derived from HSE06, and from the study of doping limits (r2SCAN, against HSE06's band edges) gives In4Sn3O12 in P-1 a separation of the n-type and p-type Fermi-level pinning energies of 1.32 eV. derived from HSE06, and from the study of doping limits (r2SCAN, against HSE06's band edges) predicts that Al$_{3}$CuP$_{2}$Se$_{2}$ in P$\bar{4}$m2 has a separation of the n-type and p-type Fermi-level pinning energies of 0.92 eV. derived from HSE06, and from the study of doping limits (r2SCAN+rVV10, against HSE06's band edges) predicts that MgZnTeSe in R3m has a separation of the n-type and p-type Fermi-level pinning energies of 2.63 eV. derived from HSE06, and from the study of doping limits (r2SCAN+rVV10, against HSE06's band edges) gives In$_{2}$MgCu$_{2}$S$_{5}$ in Cm a separation of the n-type and p-type Fermi-level pinning energies of 0.76 eV.